[rev-vdW-DF2//r2SCAN+rVV10] HBr/hydroxylated MgO(111) with 13.1 bridging OH nm⁻², undissociated, 1.09 molecules/nm² (remark: not checked against measurements; at best metastable, as a reacted form is lower in r2SCAN+rVV10): adsorption energy (negative if bound) = -0.17 eV
[r2SCAN] amorphous In-Zn oxide (In:Zn = 5:1), O atom (bonded to 4 In; 2.98 Å from the defect) at an O vacancy (charge 0; the missing O was bonded to 3 In; nearest metals In at 1.8 Å, In at 1.9 Å, In at 2.4 Å, Zn at 3.0 Å and In at 3.8 Å) (remark: not checked against measurements; a learned potential made the glass; with the core hole its sign may differ): initial-state O 1s binding-energy shift (relative to its element's mean in the defect-free film) = 0.02 eV, initial-state O 1s binding-energy shift (relative to the same atom without the defect) = 0.00 eV
[LAK + defect scattering theory] Al2Ca (Fd-3m), rearranged defect that began as C on Ca's site (remark: not checked against measurements; a host atom left its site as it relaxed): residual resistivity in the dilute limit = 32.4 μΩ cm per at.%
[r2SCAN] titanium aluminum nitride Ti2AlN (P6_3/mmc), vacancy-assisted platinum migration, occupying the Al lattice site, associated with a missing Al atom (remark: this method missed its lab check): activation energy of diffusion at a fixed vacancy concentration = 0.79 eV